DFT results

With HSE06, we obtain for the La_Hf–Zr_Hf complex in m-hafnium(IV) oxide (charge 0, spin 1/2, about C1 symmetry, nucleus: Hf with 7 O at 2.03 to 2.22 Å, 3.12 Å from the atom with the most spin) (remark: the isotropic part lacks core polarization) a hafnium-177 hyperfine interaction tensor eigenvalue closest to zero of -6.90 MHz, a ¹⁷⁷Hf A-tensor eigenvalue of intermediate magnitude of -7.02 MHz and a largest-magnitude principal value of the ¹⁷⁷Hf hyperfine tensor of -7.91 MHz.